Computed values

hexagonal Kr [P6$_3$/mmc, #194], under 4 GPa / LDA (VWN) / mean electron effective mass 0.36 m_e; vs lab value: Kr (solid, Fm-3m) at ambient pressure: electron mass = 0.5 m_e (from Wannier series of methyl iodide impurity, impurity absorption spectra)
monoclinic C$_2$H$_8$N$_2$ [P2$_1$/c, #14], under 3 GPa / DFT (LDA) / mean electron effective mass 0.61 m_e
monoclinic S [C2/c, #15], -0.75% (100) biaxial strain / r2SCAN+D3(BJ) / mean electron effective mass 0.77 m_e
rhombohedral ordered Cd$_{0.8}$Zn$_{0.2}$S [R3m, #160], (0001) plane strained biaxially by +2.4%, remaining dimensions unchanged / DFT (r2SCAN) / mean electron effective mass 0.15 m_e
cubic CsRbNaYCl$_6$ [F-43m, #216], -0.8% (001) biaxial strain / DFT (LDA) / mean electron effective mass 0.83 m_e
tetragonal ordered Cs$_{0.25}$K$_{0.25}$Na$_{0.5}$CdP [I4mm, #107] / N12 / mean electron effective mass 0.11 m_e
tetragonal Ba$_4$MgO$_5$ [I4/m, #87] / hybrid DFT (HSE06) / mean electron effective mass 0.65 m_e
titanite-type CaGe$_2$O$_5$ [C2/c, #15], under 12 GPa / GLLB-SC / mean electron effective mass 0.41 m_e
monoclinic ordered GaSe$_{0.75}$S$_{0.25}$ [Cm, #8], shear strain of +0.75% between the [010] and [100] directions / PBEsol+D3(BJ) / mean electron effective mass 0.14 m_e
orthorhombic ordered AlP$_{0.4}$Sb$_{0.6}$ [Imm2, #44] / DFT (r2SCAN) / mean electron effective mass 0.36 m_e
KAlSiO4 [I-4], -1.5% biaxial strain in the (001) plane, other dimensions held / DFT-PBEsol / mean electron effective mass 0.50 m_e
cubic VCoSi [F-43m, #216] / r2SCAN+rVV10 / mean electron effective mass 0.38 m_e